nevskite (bismuth monoselenide) (P-3m1, No. 164), silicon substitutional on bismuth (Si_{Bi}) (site 2 of 3), 5.56% Si doping
functional: rev-vdW-DF2
calculated electronic gap between occupied and empty levels: 0.000 eV

cubic CrRb3H6 (Fm-3m, No. 225), neutral rubidium vacancy (V_{Rb}) (12-fold site), supercell of 40 atoms
functional: DD-r2SCANH
calculated electronic gap between occupied and empty levels: 2.439 eV
net spin magnetisation per cell: 11 Bohr magnetons
largest local spin magnetic moment μ_spin: 2.917 Bohr magnetons